a-InGaZnO4 obtained at a quenching rate of 270 K ps⁻¹, Zn atom (bonded to 5 O; 3.46 Å from the defect) at an O vacancy holding one H (charge +1; as H on metal; the missing O was bonded to 2 In and 2 Zn; nearest metals Zn at 2.0 Å, Zn at 2.0 Å, In at 2.1 Å, Zn at 3.2 Å and Ga at 3.3 Å) / HSE06 on r2SCAN geometries (remark: such values missed their lab check; a learned potential made the glass; includes a lasting rearrangement of the glass) / QCC C_Q for Zn-67: -16.5 MHz
amorphous multicomponent oxide with In, Ga and Zn cations in a mole ratio of 5:1:6, Zn atom (bonded to 4 O; to 5 O without the defect; 3.46 Å from the defect) at interstitial H (charge -1; as a hydroxyl; nearest metals In at 2.6 Å, In at 2.7 Å, In at 2.7 Å, Zn at 2.8 Å and Ga at 2.9 Å) / HSE06 on r2SCAN geometries (remark: such values missed their lab check; a learned potential made the glass; metals trap two of the electrons, and in HSE06 such forms are almost never as stable as charge +1; includes a lasting rearrangement of the glass) / QCC C_Q for Zn-67: 24.6 MHz
amorphous multicomponent oxide with In, Ga and Zn cations in a mole ratio of 4:2:3, Zn atom (bonded to 4 O at 1.93 to 2.02 Å), quenched structure 3, no defects / HSE06 on r2SCAN geometries (remark: such values missed their lab check; a learned potential made the glass) / QCC C_Q for Zn-67: 34.2 MHz
amorphous multicomponent oxide with In, Ga and Zn cations in a mole ratio of 1:3:6, Zn atom (bonded to 4 O; 3.31 Å from the defect) at interstitial H (charge -1; as H on metal; nearest metals Zn at 1.7 Å, Zn at 1.7 Å, Zn at 2.9 Å, Ga at 3.0 Å and Zn at 3.3 Å) / r²SCAN (remark: such values missed their lab check; a learned potential made the glass; usually not the lowest form at this charge; includes a lasting rearrangement of the glass) / QCC C_Q for Zn-67: 27.2 MHz / ηQ: 0.48